Simulation summary

hexagonal diamond (C)
functional: HSE06@PBE
computed band gap: 4.4 eV
measured: C (phase not stated): band gap = 5.5 eV (293 K, insulating carbon)

Br₃V, 2D sheet
functional: HSE
net moment: 0.5 μB per atom

CGe₃ (P-4m2, No. 115), Ga-for-Ge substitution (site 2 of 4), x_Ga = 16.7%
functional: LAK
density of states within about 0.4 eV of the Fermi level: 0.132 states/eV per atom

HfO₄Si(010) slab (Cmmm, No. 65), t_film = 13.1 Å
functional: GGA-PBEsol
remark: doubtful: it includes the strain energy of another functional's geometry
surface energy: 1.4 J/m²

Al₂As₃Ga₄P₃ (Cm, No. 8)
functional: SCAN
hole mass (harmonic mean over directions): 0.224 m_e

NaCl-type PZr, neutral Zr vacancy defect, 32-atom cell, P-rich growth conditions
functional: GGA-PBEsol
remark: doubtful
defect formation energy: 0.4 eV

AlAsInSb(11-20) slab (P3m1, No. 156), t_film = 8.7 Å
functional: GGA-PBEsol
computed smallest direct gap: 1.190 eV

In2Ga4P2Sb3As (P1)
functional: PET-OMAD-S (machine-learned potential)
bulk modulus: 55 GPa

N₂OSiTi(010) slab (Cc, No. 9), t_film = 5.8 Å
functional: GGA-PBEsol
ionization potential: 5.3 eV

chalcopyrite As₂MgSi(110) slab, t_film = 4.2 Å
functional: PBEsol+D3(BJ)
remark: doubtful: it includes the strain energy of another functional's geometry
surface energy: 0.9 J/m²

Bi₂Sb₂Se₃Te₃ (P-1, No. 2), I-for-Se substitution (3-fold site), on 1 of 9 sublattice sites
functional: GGA-PBEsol
lattice constant a: 4.234 Å
lattice constant b: 7.331 Å
lattice constant c: 10.26 Å
mean distance from the doped site to its 3 nearest neighbours: 3.185 Å
change in volume per atom: 2.529 %

AlInSb₂ (Cm, No. 8), Hf-for-In substitution (site 1 of 2), x_Hf = 25%
functional: GGA-PBEsol
remark: doubtful
net spin moment of the cell: 0.350 μB
largest spin moment on one atom: 0.160 μB